First-principles data

| Crystal | Theory | Result |
|---|---|---|
| antifluorite Li$_{2}$O(111) on top of cubic ZrO$_{2}$(111) | r2SCAN+rVV10 | work per unit area to separate the interface into two free surfaces 0.386 J m⁻²; minimum interfacial distance 2.30 angstrom; interface dipole -0.461 eV |
| cubic Ca(100) on top of tetragonal FeNi(001) | r2SCAN+rVV10 | work per unit area to separate the interface into two free surfaces 2.15 J m⁻²; minimum interfacial distance 2.59 angstrom; contact potential difference Φ(Ca) − Φ(FeNi) -1.67 eV |